Experimentally, Ag (Fm-3m) has a mean surface energy of 1.13 J/m² (solid-vapor interface). DFT (PBEsol) predicts that silver(001) (12.2 Å film) has a specific surface energy of 1.1 J/m^2.

optB86b-vdW gives HfRh3(111) [No. 221] (4.5 Å film) (remark: doubtful: it includes the strain energy of another functional's geometry) a specific surface energy of 2.5 J/m^2.